First-principles data

Within r2SCAN meta-GGA, an O atom (bonded to 1 In and 3 Zn; 3.32 Å from the defect) at interstitial H (charge -1; as H on metal; nearest metals In at 1.8 Å, Zn at 2.3 Å, Zn at 2.7 Å, Zn at 2.9 Å and Zn at 3.0 Å) in amorphous ternary oxide containing indium and zinc in a mole ratio of 1 to 1 (remark: not checked against measurements; a learned potential made the glass; usually not the lowest form at this charge; includes a lasting rearrangement of the glass; without the cell's charged background, about 0.2 eV higher per unit of positive charge; with the core hole its sign may differ) is found to have an initial-state oxygen 1s core-electron binding energy minus its mean value in the film without defects of 0.10 eV and an O 1s binding energy shift without final-state effects, relative to the same atom in the absence of the defect of 0.03 eV.
Within r2SCAN meta-GGA, an O atom (bonded to 2 In and 1 Ga; 3.56 Å from the defect) at an O vacancy holding one H (charge +1; as H on metal; the missing O was bonded to 2 In, 1 Ga and 1 Zn; nearest metals Ga at 1.8 Å, In at 2.1 Å, Zn at 2.5 Å, In at 2.5 Å and In at 3.6 Å) in amorphous mixed oxide of indium, gallium and zinc in the atomic proportions 2:3:1 (remark: not checked against measurements; a learned potential made the glass; without the cell's charged background, about 0.2 eV higher per unit of positive charge; with the core hole its sign may differ) is found to have an initial-state oxygen 1s core-electron binding energy minus its mean value in the film without defects of 0.22 eV and an O 1s binding energy shift without final-state effects, relative to the same atom in the absence of the defect of 0.16 eV.
An O atom (of a hydroxyl; neighbours Ga at 1.98 Å (which has 5 O), Zn at 2.04 Å (5 O), Ga at 2.26 Å (5 O); H at 0.967 Å; 0.97 Å from the defect) at interstitial H (charge +1; as a hydroxyl; nearest metals Zn at 2.4 Å, Ga at 2.6 Å, Ga at 2.6 Å, In at 3.1 Å and Zn at 3.2 Å) in a-InGaZnO4 at a low density of 5.53 g/cm³ was studied in r2SCAN meta-GGA (remark: not checked against measurements; a learned potential made the glass; without the cell's charged background, about 0.2 eV higher per unit of positive charge; with the core hole its sign may differ), where its initial-state oxygen 1s core-electron binding energy minus its mean value in the film without defects equals 1.04 eV and its O 1s binding energy shift without final-state effects, relative to the same atom in the absence of the defect equals 1.81 eV.
Within r2SCAN meta-GGA, an O atom (bonded to 1 In, 1 Ga and 1 Zn; 3.17 Å from the defect) at interstitial H (charge -1; as H on metal; nearest metals Zn at 1.8 Å, In at 1.9 Å, In at 2.8 Å, Zn at 3.1 Å and Ga at 3.3 Å) in amorphous In-Ga-Zn oxide (In:Ga:Zn = 3:1:2) (remark: not checked against measurements; a learned potential made the glass; usually not the lowest form at this charge; without the cell's charged background, about 0.2 eV higher per unit of positive charge; with the core hole its sign may differ) is found to have an initial-state oxygen 1s core-electron binding energy minus its mean value in the film without defects of -0.30 eV and an O 1s binding energy shift without final-state effects, relative to the same atom in the absence of the defect of -0.02 eV.
An O atom (bonded to 4 Zn; 2.61 Å from the defect) at an O vacancy (charge 0; the missing O was bonded to 4 Zn; nearest metals Zn at 1.5 Å, Zn at 1.6 Å, Zn at 2.3 Å, Zn at 2.4 Å and Zn at 3.6 Å) in amorphous ternary oxide containing gallium and zinc in a mole ratio of 1 to 5 was studied in r2SCAN meta-GGA (remark: not checked against measurements; a learned potential made the glass; with the core hole its sign may differ), where its initial-state oxygen 1s core-electron binding energy minus its mean value in the film without defects equals 0.20 eV and its O 1s binding energy shift without final-state effects, relative to the same atom in the absence of the defect equals -0.14 eV.
An O atom (bonded to 2 In and 1 Zn; 3.92 Å from the defect) at interstitial H (charge -1; as H on metal; nearest metals Zn at 1.6 Å, In at 2.0 Å, Zn at 2.8 Å, Zn at 3.5 Å and Zn at 3.6 Å) in amorphous mixed oxide of indium, gallium and zinc in the atomic proportions 2:1:2 was studied in r2SCAN meta-GGA (remark: not checked against measurements; a learned potential made the glass; usually not the lowest form at this charge; without the cell's charged background, about 0.2 eV higher per unit of positive charge; with the core hole its sign may differ), where its initial-state oxygen 1s core-electron binding energy minus its mean value in the film without defects equals -1.09 eV and its O 1s binding energy shift without final-state effects, relative to the same atom in the absence of the defect equals -0.19 eV.
Within r2SCAN meta-GGA, an O atom (bonded to 3 Ga; 3.57 Å from the defect) at interstitial H (charge -1; as a hydroxyl; nearest metals Ga at 2.6 Å, Ga at 2.6 Å, Ga at 2.7 Å, Ga at 2.8 Å and Ga at 2.8 Å) in amorphous In-Ga oxide (In:Ga = 1:5) (remark: not checked against measurements; a learned potential made the glass; metals trap two of the electrons, and in HSE06 such forms are almost never as stable as charge +1; includes a lasting rearrangement of the glass; without the cell's charged background, about 0.2 eV higher per unit of positive charge; with the core hole its sign may differ) is found to have an initial-state oxygen 1s core-electron binding energy minus its mean value in the film without defects of -0.18 eV and an O 1s binding energy shift without final-state effects, relative to the same atom in the absence of the defect of -0.02 eV.
Within r2SCAN meta-GGA, an O atom (bonded to 1 In and 2 Ga; 3.95 Å from the defect) at an O vacancy (charge 0; the missing O was bonded to 1 In and 3 Ga; nearest metals In at 1.8 Å, Ga at 1.9 Å, Ga at 2.3 Å, Ga at 2.3 Å and Ga at 3.2 Å) in amorphous ternary oxide containing indium and gallium in a mole ratio of 1 to 2 (remark: not checked against measurements; a learned potential made the glass; with the core hole its sign may differ) is found to have an initial-state oxygen 1s core-electron binding energy minus its mean value in the film without defects of -0.31 eV and an O 1s binding energy shift without final-state effects, relative to the same atom in the absence of the defect of -0.21 eV.
An O atom (bonded to 4 In; 2.70 Å from the defect) at interstitial H (charge -1; as H on metal; nearest metals In at 1.8 Å, In at 2.1 Å, Zn at 2.3 Å, In at 3.2 Å and In at 3.3 Å) in amorphous mixed oxide of indium, gallium and zinc in the atomic proportions 5:1:3 was studied in r2SCAN meta-GGA (remark: not checked against measurements; a learned potential made the glass; usually not the lowest form at this charge; includes a lasting rearrangement of the glass; without the cell's charged background, about 0.2 eV higher per unit of positive charge; with the core hole its sign may differ), where its initial-state oxygen 1s core-electron binding energy minus its mean value in the film without defects equals -0.37 eV and its O 1s binding energy shift without final-state effects, relative to the same atom in the absence of the defect equals -0.16 eV.
Within r2SCAN meta-GGA, an O atom (bonded to 2 In and 2 Zn; 2.36 Å from the defect) at interstitial H (charge -1; as H on metal; nearest metals In at 1.8 Å, In at 1.9 Å, Zn at 2.2 Å, Zn at 2.9 Å and Zn at 3.2 Å) in amorphous mixed oxide of indium, gallium and zinc in the atomic proportions 1:1:2 (remark: not checked against measurements; a learned potential made the glass; usually not the lowest form at this charge; includes a lasting rearrangement of the glass; without the cell's charged background, about 0.2 eV higher per unit of positive charge; with the core hole its sign may differ) is found to have an initial-state oxygen 1s core-electron binding energy minus its mean value in the film without defects of -0.10 eV and an O 1s binding energy shift without final-state effects, relative to the same atom in the absence of the defect of -0.08 eV.
An O atom (of a hydroxyl; neighbours In at 2.08 Å (which has 5 O), In at 2.12 Å (5 O); H at 1.008 Å; 1.01 Å from the defect) at interstitial H (charge -1; as a hydroxyl; nearest metals In at 2.6 Å, In at 2.6 Å, In at 2.8 Å, In at 2.9 Å and In at 3.0 Å) in amorphous mixed oxide of indium, gallium and zinc in the atomic proportions 10:1:1 was studied in r2SCAN meta-GGA (remark: not checked against measurements; a learned potential made the glass; it may ionize in a larger cell; metals trap two of the electrons, and in HSE06 such forms are almost never as stable as charge +1; includes a lasting rearrangement of the glass; without the cell's charged background, about 0.2 eV higher per unit of positive charge; with the core hole its sign may differ), where its initial-state oxygen 1s core-electron binding energy minus its mean value in the film without defects equals 0.34 eV and its O 1s binding energy shift without final-state effects, relative to the same atom in the absence of the defect equals 0.32 eV.
Within r2SCAN meta-GGA, an O atom (bonded to 1 In and 3 Zn; 3.84 Å from the defect) at interstitial H (charge -1; as a hydroxyl; nearest metals Zn at 2.3 Å, Zn at 2.5 Å, In at 2.5 Å, In at 2.8 Å and Ga at 3.0 Å) in amorphous mixed oxide of indium, gallium and zinc in the atomic proportions 3:1:1 (remark: not checked against measurements; a learned potential made the glass; metals trap two of the electrons, and in HSE06 such forms are almost never as stable as charge +1; includes a lasting rearrangement of the glass; without the cell's charged background, about 0.2 eV higher per unit of positive charge; with the core hole its sign may differ) is found to have an initial-state oxygen 1s core-electron binding energy minus its mean value in the film without defects of -0.15 eV and an O 1s binding energy shift without final-state effects, relative to the same atom in the absence of the defect of 0.00 eV.
Within r2SCAN meta-GGA, an O atom (bonded to 3 In and 1 Ga; 2.90 Å from the defect) at interstitial H (charge +1; as a hydroxyl; nearest metals Zn at 2.3 Å, In at 2.6 Å, In at 2.7 Å, In at 2.9 Å and In at 2.9 Å) in amorphous mixed oxide of indium, gallium and zinc in the atomic proportions 2:1:1 (remark: not checked against measurements; a learned potential made the glass; without the cell's charged background, about 0.2 eV higher per unit of positive charge; with the core hole its sign may differ) is found to have an initial-state oxygen 1s core-electron binding energy minus its mean value in the film without defects of 0.40 eV and an O 1s binding energy shift without final-state effects, relative to the same atom in the absence of the defect of 0.19 eV.
Within PBEsol on HSE06 geometries, the model's only O atom bonded to three Hf and one Ga in the amorphous HfO2 in a stack of (0001) GaN capped with HfO2 (remark: atoms' shifts narrowly missed their lab check; one small model of the interface) is found to have an initial-state O 1s core-level shift relative to the mean line inside amorphous HfO2 of 0.50 eV.
Within r2SCAN meta-GGA, an O atom (bonded to 3 In and 1 Ga; 2.66 Å from the defect) at an O vacancy (charge 0; the missing O was bonded to 2 In and 2 Ga; nearest metals In at 2.1 Å, In at 2.1 Å, Ga at 2.1 Å, Ga at 2.4 Å and In at 3.5 Å) in amorphous mixed oxide of indium, gallium and zinc in the atomic proportions 3:2:1 (remark: not checked against measurements; a learned potential made the glass; with the core hole its sign may differ) is found to have an initial-state oxygen 1s core-electron binding energy minus its mean value in the film without defects of 0.21 eV and an O 1s binding energy shift without final-state effects, relative to the same atom in the absence of the defect of 0.17 eV.
Within r2SCAN meta-GGA, an O atom (bonded to 3 Ga; 2.43 Å from the defect) at an O vacancy holding two H (charge +2; as one H on metal and a hydroxyl; the missing O was bonded to 4 Ga; nearest metals Ga at 1.8 Å, Ga at 2.1 Å, Ga at 2.2 Å, Ga at 2.4 Å and Ga at 3.3 Å) in amorphous form of Ga2O3 (remark: not checked against measurements; a learned potential made the glass; without the cell's charged background, about 0.2 eV higher per unit of positive charge; with the core hole its sign may differ) is found to have an initial-state oxygen 1s core-electron binding energy minus its mean value in the film without defects of 0.10 eV and an O 1s binding energy shift without final-state effects, relative to the same atom in the absence of the defect of 0.17 eV.
An O atom (bonded to 2 Ga and 1 Zn; 3.45 Å from the defect) at an O vacancy holding two H (charge 0; as two H on metals; the missing O was bonded to 2 Ga and 1 Zn; nearest metals Ga at 1.8 Å, Zn at 1.9 Å, Ga at 2.2 Å, Zn at 3.2 Å and Ga at 3.2 Å) in amorphous ternary oxide containing gallium and zinc in a mole ratio of 1 to 1 was studied in r2SCAN meta-GGA (remark: not checked against measurements; a learned potential made the glass; with the core hole its sign may differ), where its initial-state oxygen 1s core-electron binding energy minus its mean value in the film without defects equals -0.09 eV and its O 1s binding energy shift without final-state effects, relative to the same atom in the absence of the defect equals -0.16 eV.
An O atom (bonded to 2 In and 2 Ga; 3.16 Å from the defect) at an O vacancy (charge +2; the missing O was bonded to 3 Ga; nearest metals Ga at 2.5 Å, Ga at 2.6 Å, Ga at 2.8 Å, Zn at 3.5 Å and Ga at 3.6 Å) in amorphous In-Ga-Zn oxide (In:Ga:Zn = 1:2:1) was studied in r2SCAN meta-GGA (remark: not checked against measurements; a learned potential made the glass; includes a lasting rearrangement of the glass; without the cell's charged background, about 0.2 eV higher per unit of positive charge; with the core hole its sign may differ), where its initial-state oxygen 1s core-electron binding energy minus its mean value in the film without defects equals 0.38 eV and its O 1s binding energy shift without final-state effects, relative to the same atom in the absence of the defect equals 0.10 eV.
An O atom (bonded to 2 Ga and 1 Zn; 3.95 Å from the defect) at interstitial H (charge +1; as a hydroxyl; nearest metals Zn at 2.4 Å, Zn at 2.6 Å, In at 2.7 Å, In at 2.7 Å and In at 2.8 Å) in amorphous mixed oxide of indium, gallium and zinc in the atomic proportions 2:2:1 was studied in r2SCAN meta-GGA (remark: not checked against measurements; a learned potential made the glass; without the cell's charged background, about 0.2 eV higher per unit of positive charge; with the core hole its sign may differ), where its initial-state oxygen 1s core-electron binding energy minus its mean value in the film without defects equals -0.20 eV and its O 1s binding energy shift without final-state effects, relative to the same atom in the absence of the defect equals 0.19 eV.
An O atom (bonded to 1 In and 3 Zn; 3.43 Å from the defect) at an O vacancy (charge +2; the missing O was bonded to 4 Zn; nearest metals Zn at 2.2 Å, Zn at 2.3 Å, Zn at 2.5 Å, Zn at 2.6 Å and Zn at 2.7 Å) in amorphous mixed oxide of indium, gallium and zinc in the atomic proportions 1:3:6 was studied in r2SCAN meta-GGA (remark: not checked against measurements; a learned potential made the glass; without the cell's charged background, about 0.2 eV higher per unit of positive charge; with the core hole its sign may differ), where its initial-state oxygen 1s core-electron binding energy minus its mean value in the film without defects equals 0.57 eV and its O 1s binding energy shift without final-state effects, relative to the same atom in the absence of the defect equals 0.33 eV.
An O atom (bonded to 1 In, 2 Ga and 1 Zn; 3.56 Å from the defect) at an O vacancy holding two H (charge +2; as one H on metal and a hydroxyl; the missing O was bonded to 1 In and 3 Zn; nearest metals Zn at 1.9 Å, Zn at 2.0 Å, Zn at 2.4 Å, In at 2.6 Å and Ga at 3.1 Å) in amorphous In-Ga-Zn oxide (In:Ga:Zn = 1:1:4) was studied in r2SCAN meta-GGA (remark: not checked against measurements; a learned potential made the glass; without the cell's charged background, about 0.2 eV higher per unit of positive charge; with the core hole its sign may differ), where its initial-state oxygen 1s core-electron binding energy minus its mean value in the film without defects equals 0.65 eV and its O 1s binding energy shift without final-state effects, relative to the same atom in the absence of the defect equals 0.01 eV.
An O atom (bonded to 1 Ga and 2 Zn; 2.68 Å from the defect) at an O vacancy holding one H (charge -1; as H on metal; the missing O was bonded to 2 Ga and 1 Zn; nearest metals Ga at 1.2 Å, Ga at 1.8 Å, Zn at 2.5 Å, Ga at 3.3 Å and Ga at 3.3 Å) in amorphous ternary oxide containing gallium and zinc in a mole ratio of 5 to 1 was studied in r2SCAN meta-GGA (remark: not checked against measurements; a learned potential made the glass; metals trap two of the electrons, and in HSE06 such forms are almost never as stable as charge +1; without the cell's charged background, about 0.2 eV higher per unit of positive charge; with the core hole its sign may differ), where its initial-state oxygen 1s core-electron binding energy minus its mean value in the film without defects equals -0.59 eV and its O 1s binding energy shift without final-state effects, relative to the same atom in the absence of the defect equals -0.08 eV.
Within r2SCAN meta-GGA, an O atom (bonded to 2 In, 1 Ga and 1 Zn; 3.92 Å from the defect) at interstitial H (charge +1; as a hydroxyl; nearest metals Zn at 2.4 Å, In at 2.5 Å, In at 2.6 Å, In at 2.7 Å and In at 2.7 Å) in amorphous mixed oxide of indium, gallium and zinc in the atomic proportions 4:1:1 (remark: not checked against measurements; a learned potential made the glass; without the cell's charged background, about 0.2 eV higher per unit of positive charge; with the core hole its sign may differ) is found to have an initial-state oxygen 1s core-electron binding energy minus its mean value in the film without defects of 0.73 eV and an O 1s binding energy shift without final-state effects, relative to the same atom in the absence of the defect of 0.46 eV.